Crystal & Space group & Theory & Nearest-neighbour bond length d(As–O) [Å] & Nearest-neighbour bond length d(Ce–O) [Å] & Nearest-neighbour bond length d(K–O) [Å] \\
\hline
K2CeAs2O6 & P-3m1 & r2SCAN & 1.76 & 2.24 & 2.94 \\